Simulation summary

At the r2SCAN+rVV10 level, H2 adsorbed on a full inhibitor layer of methanesulfonic acid (bound by MeSO3H + OH* → CH3SO3* + H2O; 3.4 per nm²) on amorphous SiO2 with 4.1 OH per nm² (1.45 nm² cell) (remark: one patch of a glass that a learned potential made; the slab has a lower form) shows a dipole moment change per cell upon adsorption (positive end outward = positive) of 0.01 e Å, a vibrational zero-point term in the adsorption energy of 0.06 eV and a harmonic adsorption entropy at 250 °C and 1 bar of -73 J/(mol K).
According to r2SCAN+rVV10, tetrakis(tert-butoxo)hafnium adsorbed on AlN(0001), with NH2 on three in four of the top Al atoms and NH3 on the rest (1.00 nm² cell) (remark: crowded by its periodic images; the polar slab has an unscreened field) has a dipole moment change per cell upon adsorption (positive end outward = positive) of -0.06 e Å, a vibrational zero-point term in the adsorption energy of 0.03 eV and a harmonic adsorption entropy at 250 °C and 1 bar of -221 J/(mol K).
According to r2SCAN+rVV10, trimethoxy(propyl)silane adsorbed on amorphous HfO2 surface bearing 6.7 OH groups per nm² (in-plane cell area 1.19 nm²) (remark: one patch of a glass that a learned potential made) has a dipole moment change per cell upon adsorption (positive end outward = positive) of 0.17 e Å, a vibrational zero-point term in the adsorption energy of 0.08 eV and a harmonic adsorption entropy at 250 °C and 1 bar of -243 J/(mol K).
At the r2SCAN+rVV10 level, triethylaluminium adsorbed on clean (111) facet of Cu (in-plane cell area 0.88 nm²) (remark: crowded by its periodic images) shows a dipole moment change per cell upon adsorption (positive end outward = positive) of 0.31 e Å, a Φ(with adsorbate) − Φ(without adsorbate) of -0.63 eV, a vibrational zero-point term in the adsorption energy of -0.03 eV and a harmonic adsorption entropy at 250 °C and 1 bar of -196 J/(mol K).
At the r2SCAN+rVV10 level, tetrakis(ethylmethylamido)hafnium adsorbed on clean C54-TiSi2(001) (in-plane cell area 1.57 nm²) (remark: includes a rearrangement of the surface; the slab has a lower form) shows a dipole moment change per cell upon adsorption (positive end outward = positive) of 0.62 e Å, a Φ(with adsorbate) − Φ(without adsorbate) of -0.74 eV, a vibrational zero-point term in the adsorption energy of 0.09 eV and a harmonic adsorption entropy at 250 °C and 1 bar of -293 J/(mol K).
At the r2SCAN+rVV10 level, bis(ethylcyclopentadienyl)ruthenium adsorbed on clean (110) facet of W (in-plane cell area 1.13 nm²) (remark: crowded by its periodic images; the adsorbed molecule has a nearly broken bond) shows a dipole moment change per cell upon adsorption (positive end outward = positive) of 0.97 e Å, a Φ(with adsorbate) − Φ(without adsorbate) of -1.56 eV, a vibrational zero-point term in the adsorption energy of -0.28 eV and a harmonic adsorption entropy at 250 °C and 1 bar of -211 J/(mol K).
According to r2SCAN+rVV10, bis(ethylcyclopentadienyl)ruthenium adsorbed on amorphous Ta2O5 with 4.7 OH per nm² (1.27 nm² cell) (remark: one patch of a glass that a learned potential made; the slab has a lower form) has a dipole moment change per cell upon adsorption (positive end outward = positive) of 0.16 e Å, a vibrational zero-point term in the adsorption energy of 0.04 eV and a harmonic adsorption entropy at 250 °C and 1 bar of -188 J/(mol K).
At the r2SCAN+rVV10 level, H2O adsorbed on a full inhibitor layer of 3-hexyne (bound by hexyne → C6H9* + ½ H2; 3.3 per nm²) on clean (110) facet of Mo (in-plane cell area 1.54 nm²) shows a dipole moment change per cell upon adsorption (positive end outward = positive) of -0.02 e Å, a Φ(with adsorbate) − Φ(without adsorbate) of 0.02 eV, a vibrational zero-point term in the adsorption energy of 0.09 eV and a harmonic adsorption entropy at 250 °C and 1 bar of -158 J/(mol K).
At the r2SCAN+rVV10 level, bis(cyclopentadienyl)ruthenium adsorbed on β-Si3N4(0001) with 6.0 OH and 6.0 NH per nm² (1.50 nm² cell) (remark: the slab has a lower form) shows a dipole moment change per cell upon adsorption (positive end outward = positive) of 0.79 e Å, a vibrational zero-point term in the adsorption energy of 0.04 eV and a harmonic adsorption entropy at 250 °C and 1 bar of -168 J/(mol K).
At the r2SCAN+rVV10 level, butyl(dimethylamino)dimethylsilane adsorbed on bare Ru(0001) (1.01 nm² cell) (remark: crowded by its periodic images) shows a dipole moment change per cell upon adsorption (positive end outward = positive) of 0.90 e Å, a Φ(with adsorbate) − Φ(without adsorbate) of -1.64 eV, a vibrational zero-point term in the adsorption energy of -0.04 eV and a harmonic adsorption entropy at 250 °C and 1 bar of -233 J/(mol K).
At the r2SCAN+rVV10 level, HfI4 adsorbed on amorphous TiO2 surface bearing 4.1 OH groups per nm² (in-plane cell area 1.46 nm²) (remark: one patch of a glass that a learned potential made) shows a dipole moment change per cell upon adsorption (positive end outward = positive) of -0.70 e Å, a vibrational zero-point term in the adsorption energy of 0.05 eV and a harmonic adsorption entropy at 250 °C and 1 bar of -208 J/(mol K).
According to r2SCAN+rVV10, MoO2Cl2 adsorbed on H-terminated Si(110) (one H per top-layer Si atom) (in-plane cell area 1.25 nm²) has a dipole moment change per cell upon adsorption (positive end outward = positive) of -0.14 e Å, a vibrational zero-point term in the adsorption energy of 0.01 eV and a harmonic adsorption entropy at 250 °C and 1 bar of -158 J/(mol K).